Calculated properties

* Sc2CrSbO8 in Cmmm, neutral Li interstitial, 24-atom cell: PBEsol total magnetic moment per cell 3 μB, maximum atom-resolved spin moment 1.294 μB
* Ba4Ta2O9 in P63/m, Re substituting for Ta, 1 in 4: DD-PBE0 total magnetic moment per cell 2 μB, maximum atom-resolved spin moment 1.585 μB
* zinc-blende GaN, Ir incorporated on the Ga sublattice, 1 in every 16 substituted: PBEsol total magnetic moment per cell 1.996 μB, maximum atom-resolved spin moment 0.747 μB
* trigonal PtS₃Se₃Sn₂ in P3m1, No. 156, Ga incorporated on the Sn sublattice (site 1 of 2), dopant: Ga, 25%: rVV10 (remark: doubtful) total magnetic moment per cell 0.154 μB, maximum atom-resolved spin moment 0.076 μB
* orthorhombic InNbO₄ in Pnc2, No. 30, Si incorporated on the In sublattice, 1 in every 4 substituted: TM total magnetic moment per cell 1 μB, maximum atom-resolved spin moment 0.538 μB
* monoclinic Ca₃O₈V₂ in C2/m, No. 12, Ir incorporated on the Ca sublattice (site 1 of 2), 1 in every 12 substituted: r²SCAN total magnetic moment per cell 1 μB, maximum atom-resolved spin moment 0.627 μB
* monoclinic CaI₆Mn₂ in C2/m, No. 12: HISS total magnetic moment per cell 30 μB, maximum atom-resolved spin moment 4.747 μB
* cubic C₂N₄Si in Pn-3m, No. 224, Li incorporated on the C sublattice, 1 in every 16 substituted: r²SCAN total magnetic moment per cell 3 μB, maximum atom-resolved spin moment 0.946 μB
* karrooite (MgO₅Ti₂), Fe incorporated on the Mg sublattice, 1 in every 6 substituted: PBEsol+U total magnetic moment per cell 4 μB, maximum atom-resolved spin moment 3.697 μB
* cubic MgO₂, Nb incorporated on the Mg sublattice, 1 in every 8 substituted: r²SCAN total magnetic moment per cell 3 μB, maximum atom-resolved spin moment 0.673 μB
* ZrMnGa5 in P4/mmm, Pb substituting for Ga (12-fold site), 1 in 20: PBEsol (remark: doubtful) total magnetic moment per cell 2.914 μB
* α-CuGaO₂, vanadium incorporated on the Ga sublattice, dopant: V, 25%: LDA+U total magnetic moment per cell 2 μB, maximum atom-resolved spin moment 1.833 μB